First-principles data

NbMnAs2(10-10) [P-3m1], d_slab = 12.4 Å by GGA-PBE => electron work function 4.79 eV
Cu3Al4 [C2/m], (100) surface, 13.1 Å film by r²SCAN => electron work function 4.38 eV